Simulation summary

- ZnSn3Mg2O6 [Pm, no. 6], neutral vacant magnesium site (site 1 of 2), 24-site supercell: HSE06+D3(BJ) (remark: doubtful: the moment doesn't fit the electron count, so bands are partly filled on this k-mesh) theoretical largest eigenvalue gap in the neighborhood of the Fermi level 0.834 eV, theoretical E_gap (HOMO-LUMO) 0.000 eV, total spin moment ms of the cell 1 Bohr magnetons, highest spin moment of any atom 0.210 Bohr magnetons
- AgPd5 [Cmmm, no. 65]: DFT-HSE06 theoretical energy gap 0.00 eV
- Ag3PSe4 [Pmn21, no. 31], indium at the silver position (site 2 of 2), 1/12 substitution: DFT (LDA) (remark: doubtful: it includes the strain energy of another functional's geometry) substitution energy E_sub 0.05 eV
- CoNb2Si2 [C2/m, no. 12]: vdW-DF3-opt1 electronic density of states near the Fermi level (within about 0.2 eV) 0.550 states/eV per atom